Simulation summary

rev-vdW-DF2 run on the reaction Ru(C2H5)Cp(CO)2* → Ru(C2H5)Cp(CO)* + CO* on Ru(0001) precovered with 1.3 (Cp) per nm², 1.59 nm² cell finished: breaking Ru-C bond distance at the TS = 2.38 Å, imaginary frequency of the transition state (magnitude, rigid slab) = 51 cm-1, net Bader charge of the adsorbate at the transition state = -0.82 e, ZPE difference between transition state and initial state = -0.03 eV